Calculated properties

tetragonal SrAl₂ThO₆ (space group #139) by DFT (PBEsol) -> mean atomic volume 10.7 A^3/atom
tetragonal LaVRu₄Ge₃ (space group #107) by DFT (r2SCAN) -> shear modulus G 85 GPa, tensile modulus 218 GPa
rhombohedral Ba₂CrNbO₆ (space group #166) by DFT (r2SCAN) -> first-stage gravimetric O₂ release capacity 4.7 %
rhombohedral HgSnSe₂ (space group #166) by hybrid DFT (HSE06) -> theoretical direct gap Eg^dir 0.85 eV
cubic Tl₄Mn₃Cl₁₂ (space group #229) by DFT (r2SCAN) -> ρ_calc 4.79 g/cm3, formation energy ΔEcp relative to the most competing phases 6 meV/atom, cohesive energy per atom 3.13 eV atom⁻¹, density of states at the Fermi energy 0.13 per eV per atom
orthorhombic Ca₂CdSb₂ (space group #36) by r2SCAN+rVV10 -> heat of formation -0.96 eV atom⁻¹
orthorhombic CsKSe (space group #62) by hybrid DFT (HSE06) -> theoretical direct gap Eg^dir 3.19 eV
NiPdAs (space group P-62m) by r2SCAN+rVV10 -> heat of formation -0.33 eV atom⁻¹
rhombohedral HfTaN₃ (space group #148) by DFT (r2SCAN) -> mean atomic volume 12.0 A^3/atom
MgGaCrO4 (space group P-4m2) by r2SCAN+U -> theoretical band gap 3.73 eV
orthorhombic CeMoC₂ (space group #62) by DFT (PBE) -> mean atomic volume 13.5 A^3/atom
triclinic Pb₃TiO₅ (space group #1) by hybrid DFT (HSE06) -> theoretical direct gap Eg^dir 3.55 eV